Computed values

| Formula | Symmetry | System | Method | Strain along the (0001) plane normal [%] |
|---|---|---|---|---|
| InAl2P3 | P3m1 | -1.2% (0001) biaxial strain | DFT (PBEsol) | 0.710 |
| AsRuO3 | R3m | +1.6% (0001) biaxial strain | DFT (LDA) | -2.505 |
| In3GaSe3S | P3m1 | +0.5% biaxial strain in the (0001) plane | PBE+D3(BJ) | -0.315 |
| TaWSSe3 | P3m1 | -0.75% (0001) biaxial strain | PBE+D3(BJ) | 0.232 |
| Zr5AsPTe4 | R3m | -1% (0001) biaxial strain | PBE+D3(BJ) | 0.889 |
| InGaAsSb | R3m | +3.6% (0001) biaxial strain | DFT (PBE) | -1.914 |
| Zr3Mo2N5 | R-3m | -0.5% (0001) biaxial strain | DFT (PBEsol) | 0.523 |
| LiBiTi2O6 | R3 | -1.5% biaxial strain in the (0001) plane | DFT (PBEsol) | 0.961 |
| InGa2AlO6 | R3 | +0.5% (0001) biaxial strain | DFT (PBE) | -0.355 |
| Si4GeSn3 | R3m | +0.8% biaxial strain in the (0001) plane | DFT (PBEsol) | -0.402 |
| wurtzite GaP | P63mc | +1.5% biaxial strain in the (0001) plane | DFT (PBE) | -0.499 |
| Ga4Te3S | P3m1 | -2% (0001) biaxial strain | PBE+D3(BJ) | 1.216 |